Computed values

[r²SCAN] Mg2CoRuGe2 [Ibam]: Co NQCC (absolute value) = 24.6 MHz, highest pure quadrupole resonance frequency of cobalt = 5.27 MHz, V_zz at the Ru nucleus = 7.52 ×10²¹ V/m², quadrupole asymmetry parameter for ruthenium = 0.78, Ru NQCC (absolute value) = 83.7 MHz, highest pure quadrupole resonance frequency of ruthenium = 23.0 MHz